Simulation summary

[r2SCAN+rVV10] short-circuited SrIrO₃/BaTiO₃/SrIrO₃ (001) capacitor with a tetragonal P4mm film and IrO₂-terminated electrodes, 17 cation planes thick, ending in BaO, cubic perovskite SrIrO3 strained to fit the film, abrupt single-domain model, at the interface that the polarization points away from (remark: not checked against measurements): N_contacts/A for Ba(film)–Ir(electrode) = 25.4 per nm², length of the shortest contact between barium in the film and iridium in the electrode = 3.44 Å, interatomic distance averaged over Ba(film)···Ir(electrode) contacts = 3.44 Å, N_contacts/A for Ba(film)–Sr(electrode) = 6.4 per nm², length of the shortest contact between barium in the film and strontium in the electrode = 3.99 Å, interatomic distance averaged over Ba(film)···Sr(electrode) contacts = 3.99 Å
[r2SCAN+rVV10] IrAl(001)/BaTiO₃(001)/IrAl(001) capacitor (P4mm film, Ir-terminated electrodes) under short-circuit boundary conditions, 16 cation planes thick, ending in TiO2 below and BaO above, CsCl-type IrAl strained to fit the film, abrupt single-domain model, polarized toward the top interface, at the interface that the polarization points toward (remark: not checked against measurements; the electrode is strained by up to 6.2%): N_contacts/A for Ba(film)–Ir(electrode) = 31.8 per nm², length of the shortest contact between barium in the film and iridium in the electrode = 3.19 Å, interatomic distance averaged over Ba(film)···Ir(electrode) contacts = 4.01 Å